DFT results

N on O's site near the interface of amorphous Al2O3 on bixbyite In2O3(001), 2.5 Å into the bixbyite In2O3 from interface 1
functional: HSE
remark: one site in one model; shallow levels aren't counted
stable charge with the Fermi level at the VBM of bixbyite In2O3: 3 e
stable charge with the Fermi level at the CBM of bixbyite In2O3: -1 e